crystal; space group; case; method; remark; dislocation binding energy for a Fermi level 0.07 eV above the valence band maximum, positive if attractive [eV]; dislocation binding energy for a Fermi level 0.59 eV above the valence band maximum, positive if attractive [eV]
Si; Fd-3m; O on Si's site at the 90° Shockley partial, Burgers vector 1/6⟨112⟩, line along ⟨110⟩, glide plane (111), core structure: glide set, with the double-period reconstruction, one defect per 15.4 Å of line; r2SCAN; this method missed its lab check; 2.07; 2.03